Within MACE-MPA-0 (machine-learned potential), trigonal InAgOTe [P3m1] (remark: doubtful: it relaxed to a cell whose proportions differ from the given one's by over 8%) is found to have a cell volume per atom of 22.4 Å^3/atom.
Within DFT (PBEsol), orthorhombic Cd2Mg2S3Te [Pmmm] is found to have a density of states N(E) averaged over approximately EF ± 0.2 eV of 0.084 states/eV per atom.
Within PW91, rhombohedral Ta2Nb2WB5 [R-3m] (remark: doubtful: it includes the strain energy of another functional's geometry) is found to have a formation energy per atom of -0.55 eV/atom.
alpha-gallium mononitride (uniaxial strain ∥ [1-100]: +1.2%) was studied in optB88-vdW, where its strain energy equals 1.320 meV per atom and its tension-positive uniaxial stress equals 2.955 GPa.
Within PBE+D3, monoclinic GaB4P5 [Cm] (remark: doubtful) is found to have a direction-averaged hole mass mh (harmonic mean) of 0.317 mₑ.
Within HSE06@PBE, tetragonal CdZn3S2Te2 [P-4m2] (-1.6% biaxial strain parallel to (001)) is found to have a calculated direct band gap of 1.517 eV.
monoclinic Sn2GeSi [C2/m] (+4.5% (100) biaxial strain, out-of-plane dimension fixed) was studied in DFT-LDA, where its strain energy equals 44.07 meV per atom and its average of the two in-plane principal stresses (tension taken as positive) equals 5.370 GPa.
Within DFT (PBE), clausthalite (lead monoselenide) is found to have a CBM effective mass of 0.13 mₑ. As measured, it has an electron mass of 0.07 m_e (300 K).